Computed values

Within DFT-r2SCAN, Sr2Ag4Zn5 (Fmmm) is found to have a L* (CIELAB colour) of 85, an a* of 0.00, a CIELAB b* of 3 and a C* value in CIELAB color space of 3.
Within DFT-r2SCAN, ScRhSi (No. 62) is found to have a L* (CIELAB colour) of 75, an a* of -4, a CIELAB b* of 3 and a C* value in CIELAB color space of 5.
HfZrRu2 (No. 225) was studied in DFT-r2SCAN, where its L* (CIELAB colour) equals 76, its a* equals 2, its CIELAB b* equals 4 and its C* value in CIELAB color space equals 4.
Y4ScAl2 (No. 166) was studied in DFT-r2SCAN, where its L* (CIELAB colour) equals 74, its a* equals 4, its CIELAB b* equals 3 and its C* value in CIELAB color space equals 5.
Sc8RhPt2 (No. 12) was studied in DFT-r2SCAN, where its L* (CIELAB colour) equals 74, its a* equals 1, its CIELAB b* equals 10 and its C* value in CIELAB color space equals 10.
Tm3Cu4Sn4 (Immm) was studied in DFT-r2SCAN, where its L* (CIELAB colour) equals 75, its a* equals 0.00, its CIELAB b* equals -3 and its C* value in CIELAB color space equals 3.
PdSeS (C2/m) was studied in DFT-r2SCAN, where its L* (CIELAB colour) equals 72, its a* equals -1, its CIELAB b* equals 4 and its C* value in CIELAB color space equals 4.
Y2Pd3AlSi4 (No. 115) was studied in DFT-r2SCAN, where its L* (CIELAB colour) equals 75, its a* equals -2, its CIELAB b* equals 2 and its C* value in CIELAB color space equals 3.